Simulation summary

| compound | symmetry | system | functional | remark | formation enthalpy [eV] |
|---|---|---|---|---|---|
| VTi2HfO8 | P2/m | neutral oxygen vacancy (Vac_O) (next to 2 Ti and 1 V), 24 atoms per supercell, pure elements as reference | r2SCAN | doubtful: it includes the strain energy of another functional's geometry | 4.84 |
| InGaAl2N4 | Pm | neutral Al-on-In antisite, 32-atom cell, from the pure elements | PBE | - | -3.52 |
| HfSc2SrGe2 | I4mm | neutral germanium vacancy (V_Ge) (9-fold site), 30 atoms per supercell, pure elements as reference | PET-OMat-S (machine-learned potential) | - | 2.96 |
| ordered MgS0.5Se0.5 | R3m | neutral sulfur vacancy (V_S) (site 2 of 2), 32 atoms per supercell, pure elements as reference | PBEsol | doubtful: it includes the strain energy of another functional's geometry | 4.32 |
| AlY2Si2 | C2/m | neutral antisite yttrium on the aluminum sublattice (Y_Al), (001) biaxial strain ε = +1.5%, 35-atom cell, relative to the pure elements | r2SCAN | doubtful: it includes the strain energy of another functional's geometry | 0.96 |
| SnPb2Se3 | P-3m1 | neutral tin vacancy (V_Sn), 24 atoms per supercell, pure elements as reference | PBEsol | - | 1.60 |
| AlGa2Sb3 | Cm | neutral antimony vacancy (V_Sb) (next to 1 Al and 3 Ga), 30 atoms per supercell, pure elements as reference | PBEsol+D3 | doubtful: it includes the strain energy of another functional's geometry | 3.15 |
| NaCrO2 (sodium chromite) | C2/m | neutral antisite sodium on the chromium sublattice (Na_Cr), 32 atoms per supercell, pure elements as reference | PBEsol | - | 1.64 |
| WSiC2 | P6_3mc | neutral native silicon interstitial (Si_i), 32 atoms per supercell, pure elements as reference | PBE | doubtful: it includes the strain energy of another functional's geometry | 1.69 |
| GaScYN3 | P3m1 | neutral antisite yttrium on the gallium sublattice (Y_Ga), 24 atoms per supercell, pure elements as reference | PBEsol | - | -2.35 |
| TiWAl6 | C2/m | neutral Al vacancy (next to 8 Al, 3 Ti and 1 W), 24-atom cell, from the pure elements | MACE-MPA-0 (machine-learned potential) | - | 1.94 |
| Ge3C | P-4m2 | neutral antisite carbon on the germanium sublattice (C_Ge) (next to 4 Ge), in the germanium-rich limit, using a cell of 32 atoms | RPBE | doubtful: it includes the strain energy of another functional's geometry | -1.88 |
| Zr4TiC5 | C2/m | neutral C vacancy (next to 1 Ti and 5 Zr), 30-atom cell, from the pure elements | PET-OMAD-S (machine-learned potential) | - | 0.95 |
| A15 Nb3Ge | Pm-3n | neutral C interstitial, 32-atom cell, Nb-rich | PET-MAD-S 1.6 (machine-learned potential) | - | 1.18 |
| ordered Sn0.2Si0.8C | I-4m2 | neutral carbon vacancy (V_C) (site 1 of 3), 50 atoms per supercell, pure elements as reference | PBE | - | 4.51 |
| Ga2TeSe | P-3m1 | neutral Cu interstitial, 32-atom cell, from the pure elements | SevenNet-0+D3(BJ) (machine-learned potential) | - | 0.82 |